Simulation summary

compound & symmetry & system & method & remark & result \\
\hline
Re₁ on hydroxylated α-Al2O3(0001) (15.3 bridging OH nm⁻²) & - & non-reacted adsorption configuration & HSE06+D3(BJ)//r2SCAN+rVV10 & the same calculation in r2SCAN+rVV10 missed its lab check & atomic binding energy to the surface, referenced to the atom in vacuum (positive if bound) 0.82 eV \\
amorphous Ga-Zn oxide (Ga:Zn = 1:5) & - & O atom (bonded to 4 Zn; 3.99 Å from the defect) at an O vacancy (charge +2; the missing O was bonded to 2 Ga and 1 Zn; nearest metals Ga at 1.9 Å, Zn at 2.2 Å, Zn at 3.3 Å, Zn at 3.5 Å and Zn at 3.5 Å) & HSE06 on r2SCAN geometries & such values missed their lab check; a learned potential made the glass; includes a lasting rearrangement of the glass & ¹⁷O quadrupole coupling constant (C_Q) 3.01 MHz \\
low quartz (SiO2) & - & Si-site C adjacent to interstitial Li (C_Si–Li_i), charge 0, spin 1/2, about C1 symmetry, nucleus: Si with 4 O at 1.61 to 1.62 Å, 2.92 Å from the atom with the most spin & r2SCAN on HSE06 geometries & - & spin-up minus spin-down electron count in the atom's Voronoi cell 0.014 electrons \\
HCO adsorbed on Mo(321) with an Cl precoverage of 7.2 nm⁻² & - & supercell area of 1.11 nm² & RPBE//rev-vdW-DF2 & the same calculation in rev-vdW-DF2 missed its lab check on clean surfaces & ΔEf (vs. CH4(g), H2O(g), H2(g)) 1.71 eV; change in adsorption energy relative to the clean surface (positive = weaker binding) 0.82 eV \\
gaseous c-C2H4O & - & name: ethylene oxide & binary-encounter-Bethe (BEB) theory on G0W0 levels//ωB97X-D3(BJ) & not checked against measurements & electron energy at the peak of the ionisation cross section 83 eV \\
tetragonal HfO2 & - & Hf-site Ir (Ir_Hf) & DFT-r2SCAN & the spin is unsure & N_unpaired (q = -1) 0.0; N_unpaired (q = -3) 0.0 \\
the reaction SiHCl3* → SiHCl2* + Cl* on Co/Si-terminated CoSi(100) precovered with 1.9 (Cp) per nm² & - & 1.56 nm² cell & optB88-vdW//rev-vdW-DF2 & the same calculation in rev-vdW-DF2 missed its lab check on clean surfaces' barriers; any barrier to entering the layer is left out; DFT didn't follow the whole path & transition-state energy relative to the gas-phase reactant -0.47 eV \\
an O vacancy near the interface of amorphous Al2O3 on ZnO(11-20) & - & 2.3 Å into the ZnO from interface 1, at a site bonded to 4 Zn & HISS & one site in one model; a metastable level in HSE06; the same calculation in HSE06 missed its lab check & ε(+2/+1) − E_VBM, ZnO 3.10 eV; ε(+1/0) − E_VBM, ZnO 2.61 eV \\
out-diffusion of nitrogen at the (100) face of rhodium & - & N coverage 10.4 nm⁻² (6 per cell), least strongly bound atom, lowest-energy site at depth 2.15–4.3 Å → lowest-energy subsurface site at depth ≤ 2.15 Å, others stay on the surface & rev-vdW-DF2 + harmonic transition-state theory & not checked against measurements; a whole plane shifted sideways, so it may depend on the slab's size & log₁₀(k/s⁻¹) at 200 °C 5.3; log₁₀(k/s⁻¹) at 300 °C 6.6; log₁₀(k/s⁻¹) at 400 °C 7.5 \\
the reaction Ir(acac)* + O* → Ir* + CH3C(O)2CHC(CH3)O* on Ir(100) & - & acac: acetylacetonate & harmonic transition-state theory on RPBE//rev-vdW-DF2 & - & log10(kf/s⁻¹) at 200 °C, per site at unit coverages -4.1; log10(kf/s⁻¹) at 300 °C, per site at unit coverages -1.0; log10(kf/s⁻¹) at 400 °C, per site at unit coverages 1.1; log10 of the reverse rate constant in s⁻¹ at 300 °C, per site at unit coverages 5.0 \\
C & Fd-3m & Sn on C's site next to interstitial H, net spin 1 μB at charge 0 and 0 μB at charge -1 & HSE06 + one-dimensional multiphonon theory & the pair isn't bound at some charges; from an extrapolated curve; other routes probably dominate; such values missed their lab check badly, and real capture can be far faster & electron trapping cross-section at 300 K, direct multiphonon mechanism, trap charge 0 before capture 1.6e-23 cm²; electron trapping cross-section at 150 K, direct multiphonon mechanism, trap charge 0 before capture 5.2e-24 cm²; electron trapping cross-section at 450 K, direct multiphonon mechanism, trap charge 0 before capture 8.9e-23 cm²; electron capture coefficient Cn at 300 K by direct multiphonon capture, initial charge state 0 2.8e-16 cm³/s; apparent activation energy for thermally activated electron capture, from σn(T) near 300 K, capture at charge 0 0.08 eV \\
CH3CH2OH* dissociation to CH3CHOH* and H* on the Ru(0001) surface at a Cp precoverage of 1.9 nm⁻² & - & supercell area of 1.59 nm² & r2SCAN+rVV10//rev-vdW-DF2 & the same calculation in rev-vdW-DF2 missed its lab check on clean surfaces' barriers & forward barrier Ea,fwd, referenced to the adsorbed reactant 0.71 eV; reverse reaction barrier with respect to separately adsorbed products 0.89 eV \\
OH on unpassivated RuO2(110) & - & coverage 0.85 × 10¹⁴ cm⁻², molecular state & vdW-DF2 & the same calculation in r2SCAN+rVV10 missed its lab check & adsorption energy, negative when adsorption is favourable -2.70 eV \\
cubic NiAl & Pm-3m & He_i diffusion & RPBE on rescaled r2SCAN geometries & not checked against measurements & migration barrier for 3D diffusion without ZPE correction 0.05 eV; 3D diffusion barrier with r2SCAN zero-point correction 0.02 eV \\
rutile SnO2 & P42/mnm & N on O's site, net spin 1 μB at charge +4 and 2 μB at charge +3, in a metastable form at charge +4 & HISS & it has rearranged away from the named sites; the same atoms are lower as another defect; one charge is never the lowest (negative U); an unsure charge correction; one vibration describes it poorly; from an extrapolated curve; such values missed their lab check & Huang–Rhys factor S for relaxation in charge state +4 from the geometry of charge state +3 39; Huang–Rhys factor S for relaxation in charge state +3 from the geometry of charge state +4 150 \\
β-Ga2O3 & - & O-site Se (Se_O), O site with Ga coordination number 3 and average bond distance 1.91 Å, supercell moment 1 μB for charge +3, 0 μB for charge +2 & HSE06 + one-dimensional multiphonon theory & one charge is never the lowest (negative U); the host also self-traps holes; the repulsion is overstated; such values missed their lab check badly, and real capture can be far faster & direct nonradiative multiphonon hole capture cross section at T = 300 K, initial charge state +2 8.2e-24 cm²; direct nonradiative multiphonon hole capture cross section at T = 450 K, initial charge state +2 1.3e-22 cm²; Cp (300 K, direct multiphonon capture, defect charge q = +2 before capture) 5e-17 cm³/s; Ea(σp) near 300 K, q = +2 before capture 0.19 eV \\
F_O in amorphous In-Ga-Zn-O (In:Ga:Zn = 3:2:1) & - & O site, defect-free cell: d(O–Ga) = 1.91 Å, d(O–In) = 2.17, 2.21 Å, d(O–Zn) = 2.24 Å & DFT-HSE06 & a learned potential made the glass; not checked against measurements; one site in one model; includes a lasting rearrangement of the glass & Fermi level, counted upwards from the conduction band minimum, at which the ion takes two electrons and parts into a neutral O vacancy and a distant ion (charge +1) 0.83 eV \\
rutile GeO2 & P42/mnm & Ge-site Fe (Fe_Ge) & r2SCAN with HSE06 band edges & such peaks were too low in GaN; this method missed its lab check on levels & emission peak energy for radiative electron capture in charge state +1 2.42 eV \\
amorphous In-Ga-Zn-O (In:Ga:Zn = 1:4:1) & - & O atom (bonded to 1 In and 3 Ga at 1.92 to 2.20 Å), sample 7, generated by quenching, no defect introduced & LAK on r2SCAN geometries & such values missed their lab check; a learned potential made the glass & ¹⁷O quadrupole coupling constant (C_Q) 2.27 MHz \\
zinc-blende GaP & F-43m & N on P's site next to Si on Ga's site, charge 0, spin 1/2, about Cs symmetry & r2SCAN on HSE06 geometries & probably depends on the cell's size & combined contribution of all gallium atoms to the net spin magnetisation 0.44 electrons; combined contribution of all nitrogen atoms to the net spin magnetisation 0.08 electrons; combined contribution of all phosphorus atoms to the net spin magnetisation 0.37 electrons; combined contribution of all silicon atoms to the net spin magnetisation 0.11 electrons \\
Zr(CH3NCH2) adsorbed on Al-terminated D023-ZrAl3(110) & - & - & rev-vdW-DF2 & - & adsorbate Zr–N bond length 2.23 Å; adsorbate C–N bond length 1.46 Å \\
c-[CCHCH2CH2CHCHCH2CH]* + O* → c-[CCH2CH2CHCCHCH2CH]* + OH* on Pt(111) & - & - & rev-vdW-DF2 & not checked against measurements & energy change of the surface reaction, each species adsorbed on its own -0.25 eV \\
Si & - & substitutional As atom adjacent to a substitutional Se atom (As_Si–Se_Si), most stable geometry for each charge state & DFT-r2SCAN & - & relaxation volume in charge state +1 with the Fermi level at the valence band maximum 9.0 Å^3; relaxation volume in charge state +1 with the Fermi level at the conduction band minimum 6.2 Å^3; linear strain dependence of the formation energy under in-plane biaxial tension on (001), defect charge +1, Fermi level pinned at the valence band edge -69 meV/%; strain sensitivity of the defect formation energy under [110] uniaxial tensile stress, signed minimum over orientations (q = +1, Fermi level at VBM) -81 meV/%; maximum strain derivative of the defect formation energy over orientations, uniaxial tension along [110], charge state +1, Fermi level at the VBM 16 meV/% \\
β-Si3N4(10-10) slab terminated by 4.5 NH2 and 4.5 NH per square nanometer of surface & - & Si atom (bonded to 4 Cl, and to 2 N of the surface) of intact adsorbed SiCl4, surface coverage 0.76 nm⁻² & r2SCAN on r2SCAN+rVV10 geometries & - & atoms-in-molecules (AIM) charge on Si in the ground state 2.90 e; Si Bader charge (core-hole state, incl. hole charge) 2.23 e; core-hole-induced increase in the adsorbate's Bader electron count (overestimates CT) 0.46 \\